Relaxed structures from a DFT study of these cases, among others:
- a bilayer of GaSe-type GaInS2 (S-Ga-In-S from the bottom) on GaSe in AbbA BaaB stacking; sites lettered from the bottom, anions in capitals, strained to a common lattice
- a bilayer of GaSe-type GaInS2 (S-Ga-In-S from the bottom) on GaSe in AbbA CbbC stacking; sites lettered from the bottom, anions in capitals, strained to a common lattice
- a bilayer of GaSe-type GaInS2 (S-Ga-In-S from the bottom) on GaSe midway between AbbA BaaB and AbbA CbbC stacking; sites lettered from the bottom, anions in capitals, strained to a common lattice
- a bilayer of GaSe-type GaInS2 (S-Ga-In-S from the bottom) on GaSe in AbbA AccA stacking; sites lettered from the bottom, anions in capitals, strained to a common lattice
- a bilayer of GaSe-type GaInS2 (S-Ga-In-S from the bottom) on GaSe sliding from AbbA BaaB to AbbA CbbC stacking; sites lettered from the bottom, anions in capitals, strained to a common lattice
- a bilayer of GaSe-type GaInS2 (S-Ga-In-S from the bottom) on GaSe with its upper layer shifted 1/6 of the cell's long diagonal from AbbA AccA stacking; sites lettered from the bottom, anions in capitals, strained to a common lattice
- a bilayer of GaSe-type GaInS2 (S-Ga-In-S from the bottom) on GaSe with its upper layer shifted 5/12 of the cell's long diagonal from AbbA AccA stacking; sites lettered from the bottom, anions in capitals, strained to a common lattice
- a bilayer of GaSe-type GaInS2 (S-Ga-In-S from the bottom) on GaSe with its upper layer shifted 7/12 of the cell's long diagonal from AbbA AccA stacking; sites lettered from the bottom, anions in capitals, strained to a common lattice

They can include metastable forms, forms that only their symmetry keeps from distorting, and reference structures, such as a clean host or a free molecule. Many lattices were held, and may come from another functional.

A free-standing sheet (2 Ga and 2 Se atoms), relaxed in r2SCAN+rVV10:
4
Lattice="3.2308 -1.8653 0 3.2308 1.8653 0 0 0 19" pbc="T T F"
Se 0 0 7.113
Ga 2.154 0 8.284
Ga 2.154 0 10.716
Se 0 0 11.887

A free-standing sheet (1 Ga, 1 In and 2 S atoms), relaxed in r2SCAN+rVV10:
4
Lattice="3.2308 -1.8653 0 3.2308 1.8653 0 0 0 19" pbc="T T F"
S 0 0 7.057
Ga 2.154 0 8.07
In 2.154 0 10.69
S 0 0 11.942

A free-standing sheet (3 Ga, 1 In, 2 S and 2 Se atoms), relaxed in r2SCAN+rVV10:
8
Lattice="3.2308 -1.8653 0 3.2308 1.8653 0 0 0 27" pbc="T T F"
Se 0 0 6.719
Ga 2.154 0 7.891
Ga 2.154 0 10.322
Se 0 0 11.495
S 0 0 15.396
Ga 4.308 0 16.409
In 4.308 0 19.029
S 0 0 20.281

A free-standing sheet (3 Ga, 1 In, 2 S and 2 Se atoms), relaxed in r2SCAN+rVV10 with the layers' lateral shift held:
8
Lattice="3.2308 -1.8653 0 3.2308 1.8653 0 0 0 27" pbc="T T F"
Se 0.01 0 6.868
Ga 2.164 0 8.04
Ga 2.146 0 10.472
Se 6.449 0 11.644
S 1.093 0 15.247
Ga 5.397 0 16.26
In 5.371 0 18.879
S 1.063 0 20.131

A free-standing sheet (3 Ga, 1 In, 2 S and 2 Se atoms), relaxed in r2SCAN+rVV10:
8
Lattice="3.2308 -1.8653 0 3.2308 1.8653 0 0 0 27" pbc="T T F"
Se 0 0 7.049
Ga 2.154 0 8.221
Ga 2.154 0 10.653
Se 0 0 11.824
S 2.154 0 15.067
Ga 0 0 16.079
In 0 0 18.699
S 2.154 0 19.951

A free-standing sheet (3 Ga, 1 In, 2 S and 2 Se atoms), relaxed in r2SCAN+rVV10 with the layers' lateral shift held:
8
Lattice="3.2308 -1.8653 0 3.2308 1.8653 0 0 0 27" pbc="T T F"
Se 6.457 0 7.021
Ga 2.149 0 8.193
Ga 2.158 0 10.624
Se 0.005 0 11.796
S 2.683 0 15.095
Ga 0.529 0 16.107
In 0.548 0 18.727
S 2.701 0 19.979

A free-standing sheet (3 Ga, 1 In, 2 S and 2 Se atoms), relaxed in r2SCAN+rVV10 with the layers' lateral shift held:
8
Lattice="3.2308 -1.8653 0 3.2308 1.8653 0 0 0 27" pbc="T T F"
Se 6.46 0 6.997
Ga 2.153 0 8.169
Ga 2.156 0 10.601
Se 0 0 11.773
S 3.23 0 15.118
Ga 1.073 0 16.13
In 1.079 0 18.75
S 3.233 0 20.002

A free-standing sheet (3 Ga, 1 In, 2 S and 2 Se atoms), relaxed in r2SCAN+rVV10 with the layers' lateral shift held:
8
Lattice="3.2308 -1.8653 0 3.2308 1.8653 0 0 0 27" pbc="T T F"
Se 0.003 0 7.032
Ga 2.157 0 8.204
Ga 2.153 0 10.635
Se 6.456 0 11.807
S 3.775 0 15.084
Ga 1.618 0 16.096
In 1.611 0 18.716
S 3.765 0 19.968

A free-standing sheet (3 Ga, 1 In, 2 S and 2 Se atoms), relaxed in r2SCAN+rVV10:
8
Lattice="3.2308 -1.8653 0 3.2308 1.8653 0 0 0 27" pbc="T T F"
Se 0 0 7.071
Ga 2.154 0 8.243
Ga 2.154 0 10.675
Se 0 0 11.845
S 4.308 0 15.044
Ga 2.154 0 16.057
In 2.154 0 18.677
S 4.308 0 19.929

A free-standing sheet (3 Ga, 1 In, 2 S and 2 Se atoms), relaxed in r2SCAN+rVV10 with the layers' lateral shift held:
8
Lattice="3.2308 -1.8653 0 3.2308 1.8653 0 0 0 27" pbc="T T F"
Se 6.453 0 6.866
Ga 2.146 0 8.038
Ga 2.16 0 10.47
Se 0.011 0 11.642
S 5.367 0 15.249
Ga 3.217 0 16.262
In 3.246 0 18.881
S 5.4 0 20.133

A free-standing sheet (1 Ga, 1 In and 2 S atoms), relaxed in rev-vdW-DF2:
4
Lattice="3.2551 -1.8793 0 3.2551 1.8793 0 0 0 19" pbc="T T F"
S 0 0 7.035
Ga 2.17 0 8.064
In 2.17 0 10.699
S 0 0 11.963

A free-standing sheet (3 Ga, 1 In, 2 S and 2 Se atoms), relaxed in rev-vdW-DF2:
8
Lattice="3.2551 -1.8793 0 3.2551 1.8793 0 0 0 27" pbc="T T F"
Se 0 0 6.716
Ga 2.17 0 7.909
Ga 2.17 0 10.358
Se 0 0 11.554
S 0 0 15.354
Ga 4.34 0 16.385
In 4.34 0 19.02
S 0 0 20.285

A free-standing sheet (3 Ga, 1 In, 2 S and 2 Se atoms), relaxed in rev-vdW-DF2 with the layers' lateral shift held:
8
Lattice="3.2551 -1.8793 0 3.2551 1.8793 0 0 0 27" pbc="T T F"
Se 0.013 0 6.853
Ga 2.183 0 8.047
Ga 2.159 0 10.496
Se 6.495 0 11.692
S 1.104 0 15.216
Ga 5.44 0 16.247
In 5.408 0 18.882
S 1.068 0 20.147

A free-standing sheet (3 Ga, 1 In, 2 S and 2 Se atoms), relaxed in rev-vdW-DF2:
8
Lattice="3.2551 -1.8793 0 3.2551 1.8793 0 0 0 27" pbc="T T F"
Se 0 0 7.024
Ga 2.17 0 8.217
Ga 2.17 0 10.667
Se 0 0 11.861
S 2.17 0 15.046
Ga 0 0 16.077
In 0 0 18.713
S 2.17 0 19.978

A free-standing sheet (3 Ga, 1 In, 2 S and 2 Se atoms), relaxed in rev-vdW-DF2 with the layers' lateral shift held:
8
Lattice="3.2551 -1.8793 0 3.2551 1.8793 0 0 0 27" pbc="T T F"
Se 6.505 0 7.001
Ga 2.165 0 8.195
Ga 2.176 0 10.645
Se 0.005 0 11.838
S 2.705 0 15.068
Ga 0.535 0 16.099
In 0.55 0 18.735
S 2.72 0 20

A free-standing sheet (3 Ga, 1 In, 2 S and 2 Se atoms), relaxed in rev-vdW-DF2 with the layers' lateral shift held:
8
Lattice="3.2551 -1.8793 0 3.2551 1.8793 0 0 0 27" pbc="T T F"
Se 6.509 0 6.987
Ga 2.169 0 8.18
Ga 2.173 0 10.63
Se 0 0 11.824
S 3.255 0 15.082
Ga 1.081 0 16.114
In 1.087 0 18.75
S 3.257 0 20.014

A free-standing sheet (3 Ga, 1 In, 2 S and 2 Se atoms), relaxed in rev-vdW-DF2 with the layers' lateral shift held:
8
Lattice="3.2551 -1.8793 0 3.2551 1.8793 0 0 0 27" pbc="T T F"
Se 0.005 0 7.024
Ga 2.175 0 8.218
Ga 2.167 0 10.668
Se 6.503 0 11.862
S 3.806 0 15.045
Ga 1.631 0 16.076
In 1.621 0 18.712
S 3.791 0 19.977

A free-standing sheet (3 Ga, 1 In, 2 S and 2 Se atoms), relaxed in rev-vdW-DF2:
8
Lattice="3.2551 -1.8793 0 3.2551 1.8793 0 0 0 27" pbc="T T F"
Se 0 0 7.072
Ga 2.17 0 8.265
Ga 2.17 0 10.715
Se 0 0 11.908
S 4.34 0 14.997
Ga 2.17 0 16.029
In 2.17 0 18.665
S 4.34 0 19.93

A free-standing sheet (3 Ga, 1 In, 2 S and 2 Se atoms), relaxed in rev-vdW-DF2 with the layers' lateral shift held:
8
Lattice="3.2551 -1.8793 0 3.2551 1.8793 0 0 0 27" pbc="T T F"
Se 6.498 0 6.856
Ga 2.159 0 8.049
Ga 2.179 0 10.499
Se 0.014 0 11.694
S 5.407 0 15.214
Ga 3.242 0 16.245
In 3.27 0 18.88
S 5.441 0 20.145

A free-standing sheet (2 Ga and 2 Se atoms), relaxed in optB86b-vdW:
4
Lattice="3.2465 -1.8744 0 3.2465 1.8744 0 0 0 19" pbc="T T F"
Se 0 0 7.081
Ga 2.164 0 8.278
Ga 2.164 0 10.722
Se 0 0 11.919

A free-standing sheet (1 Ga, 1 In and 2 S atoms), relaxed in optB86b-vdW:
4
Lattice="3.2465 -1.8744 0 3.2465 1.8744 0 0 0 19" pbc="T T F"
S 0 0 7.034
Ga 2.164 0 8.066
In 2.164 0 10.695
S 0 0 11.965

A free-standing sheet (3 Ga, 1 In, 2 S and 2 Se atoms), relaxed in optB86b-vdW:
8
Lattice="3.2465 -1.8744 0 3.2465 1.8744 0 0 0 27" pbc="T T F"
Se 0 0 6.718
Ga 2.164 0 7.915
Ga 2.164 0 10.36
Se 0 0 11.558
S 0 0 15.349
Ga 4.329 0 16.382
In 4.329 0 19.012
S 0 0 20.282

A free-standing sheet (3 Ga, 1 In, 2 S and 2 Se atoms), relaxed in optB86b-vdW with the layers' lateral shift held:
8
Lattice="3.2465 -1.8744 0 3.2465 1.8744 0 0 0 27" pbc="T T F"
Se 0.014 0 6.854
Ga 2.177 0 8.051
Ga 2.153 0 10.496
Se 6.478 0 11.694
S 1.102 0 15.213
Ga 5.426 0 16.246
In 5.393 0 18.876
S 1.064 0 20.146

A free-standing sheet (3 Ga, 1 In, 2 S and 2 Se atoms), relaxed in optB86b-vdW:
8
Lattice="3.2465 -1.8744 0 3.2465 1.8744 0 0 0 27" pbc="T T F"
Se 0 0 7.023
Ga 2.164 0 8.22
Ga 2.164 0 10.665
Se 0 0 11.862
S 2.164 0 15.043
Ga 0 0 16.077
In 0 0 18.708
S 2.164 0 19.977

A free-standing sheet (3 Ga, 1 In, 2 S and 2 Se atoms), relaxed in optB86b-vdW with the layers' lateral shift held:
8
Lattice="3.2465 -1.8744 0 3.2465 1.8744 0 0 0 27" pbc="T T F"
Se 6.487 0 7
Ga 2.159 0 8.197
Ga 2.17 0 10.642
Se 0.006 0 11.839
S 2.697 0 15.067
Ga 0.533 0 16.1
In 0.549 0 18.731
S 2.713 0 20

A free-standing sheet (3 Ga, 1 In, 2 S and 2 Se atoms), relaxed in optB86b-vdW with the layers' lateral shift held:
8
Lattice="3.2465 -1.8744 0 3.2465 1.8744 0 0 0 27" pbc="T T F"
Se 6.492 0 6.986
Ga 2.163 0 8.183
Ga 2.167 0 10.628
Se 0 0 11.825
S 3.246 0 15.081
Ga 1.079 0 16.114
In 1.084 0 18.745
S 3.248 0 20.015

A free-standing sheet (3 Ga, 1 In, 2 S and 2 Se atoms), relaxed in optB86b-vdW with the layers' lateral shift held:
8
Lattice="3.2465 -1.8744 0 3.2465 1.8744 0 0 0 27" pbc="T T F"
Se 0.005 0 7.022
Ga 2.169 0 8.218
Ga 2.162 0 10.664
Se 6.486 0 11.86
S 3.796 0 15.045
Ga 1.627 0 16.079
In 1.617 0 18.71
S 3.781 0 19.979

A free-standing sheet (3 Ga, 1 In, 2 S and 2 Se atoms), relaxed in optB86b-vdW:
8
Lattice="3.2465 -1.8744 0 3.2465 1.8744 0 0 0 27" pbc="T T F"
Se 0 0 7.068
Ga 2.164 0 8.264
Ga 2.164 0 10.71
Se 0 0 11.905
S 4.329 0 14.999
Ga 2.164 0 16.033
In 2.164 0 18.664
S 4.329 0 19.933

A free-standing sheet (3 Ga, 1 In, 2 S and 2 Se atoms), relaxed in optB86b-vdW with the layers' lateral shift held:
8
Lattice="3.2465 -1.8744 0 3.2465 1.8744 0 0 0 27" pbc="T T F"
Se 6.481 0 6.856
Ga 2.152 0 8.053
Ga 2.174 0 10.498
Se 0.015 0 11.696
S 5.392 0 15.21
Ga 3.233 0 16.244
In 3.263 0 18.874
S 5.427 0 20.144

A free-standing sheet (2 Ga and 2 Se atoms), relaxed in LDA:
4
Lattice="3.1902 -1.8419 0 3.1902 1.8419 0 0 0 19" pbc="T T F"
Se 0 0 7.121
Ga 2.127 0 8.299
Ga 2.127 0 10.701
Se 0 0 11.879

A free-standing sheet (1 Ga, 1 In and 2 S atoms), relaxed in LDA:
4
Lattice="3.1902 -1.8419 0 3.1902 1.8419 0 0 0 19" pbc="T T F"
S 0 0 7.071
Ga 2.127 0 8.089
In 2.127 0 10.671
S 0 0 11.927

A free-standing sheet (3 Ga, 1 In, 2 S and 2 Se atoms), relaxed in LDA:
8
Lattice="3.1902 -1.8419 0 3.1902 1.8419 0 0 0 27" pbc="T T F"
Se 0 0 6.807
Ga 2.127 0 7.985
Ga 2.127 0 10.388
Se 0 0 11.568
S 0 0 15.335
Ga 4.254 0 16.354
In 4.254 0 18.936
S 0 0 20.193

A free-standing sheet (3 Ga, 1 In, 2 S and 2 Se atoms), relaxed in LDA with the layers' lateral shift held:
8
Lattice="3.1902 -1.8419 0 3.1902 1.8419 0 0 0 27" pbc="T T F"
Se 0.008 0 6.948
Ga 2.135 0 8.126
Ga 2.12 0 10.529
Se 6.371 0 11.709
S 1.075 0 15.194
Ga 5.326 0 16.213
In 5.307 0 18.795
S 1.053 0 20.052

A free-standing sheet (3 Ga, 1 In, 2 S and 2 Se atoms), relaxed in LDA:
8
Lattice="3.1902 -1.8419 0 3.1902 1.8419 0 0 0 27" pbc="T T F"
Se 0 0 7.157
Ga 2.127 0 8.334
Ga 2.127 0 10.738
Se 0 0 11.917
S 2.127 0 14.984
Ga 0 0 16.004
In 0 0 18.588
S 2.127 0 19.844

A free-standing sheet (3 Ga, 1 In, 2 S and 2 Se atoms), relaxed in LDA with the layers' lateral shift held:
8
Lattice="3.1902 -1.8419 0 3.1902 1.8419 0 0 0 27" pbc="T T F"
Se 6.375 0 7.126
Ga 2.122 0 8.304
Ga 2.132 0 10.707
Se 0.005 0 11.886
S 2.651 0 15.015
Ga 0.525 0 16.035
In 0.539 0 18.618
S 2.666 0 19.875

A free-standing sheet (3 Ga, 1 In, 2 S and 2 Se atoms), relaxed in LDA with the layers' lateral shift held:
8
Lattice="3.1902 -1.8419 0 3.1902 1.8419 0 0 0 27" pbc="T T F"
Se 6.379 0 7.108
Ga 2.125 0 8.286
Ga 2.13 0 10.689
Se 0 0 11.869
S 3.189 0 15.033
Ga 1.06 0 16.052
In 1.066 0 18.636
S 3.193 0 19.892

A free-standing sheet (3 Ga, 1 In, 2 S and 2 Se atoms), relaxed in LDA with the layers' lateral shift held:
8
Lattice="3.1902 -1.8419 0 3.1902 1.8419 0 0 0 27" pbc="T T F"
Se 0.004 0 7.154
Ga 2.131 0 8.332
Ga 2.125 0 10.735
Se 6.374 0 11.914
S 3.729 0 14.987
Ga 1.598 0 16.006
In 1.59 0 18.59
S 3.717 0 19.847

A free-standing sheet (3 Ga, 1 In, 2 S and 2 Se atoms), relaxed in LDA:
8
Lattice="3.1902 -1.8419 0 3.1902 1.8419 0 0 0 27" pbc="T T F"
Se 0 0 7.208
Ga 2.127 0 8.386
Ga 2.127 0 10.789
Se 0 0 11.967
S 4.254 0 14.933
Ga 2.127 0 15.953
In 2.127 0 18.537
S 4.254 0 19.793

A free-standing sheet (3 Ga, 1 In, 2 S and 2 Se atoms), relaxed in LDA with the layers' lateral shift held:
8
Lattice="3.1902 -1.8419 0 3.1902 1.8419 0 0 0 27" pbc="T T F"
Se 6.373 0 6.948
Ga 2.12 0 8.126
Ga 2.132 0 10.529
Se 0.009 0 11.709
S 5.307 0 15.193
Ga 3.183 0 16.213
In 3.199 0 18.795
S 5.326 0 20.052

A free-standing sheet (3 Ga, 1 In, 2 S and 2 Se atoms), relaxed in r2SCAN+rVV10 with the layers' lateral shift held:
8
Lattice="3.2308 -1.8653 0 3.2308 1.8653 0 0 0 27" pbc="T T F"
Se 3.23 1.855 6.945
Ga 2.152 -0.011 8.117
Ga 2.156 0.008 10.548
Se 3.232 -1.852 11.721
S 3.232 0.448 15.171
Ga 1.078 0.453 16.183
In 1.076 0.482 18.803
S 3.23 0.482 20.055
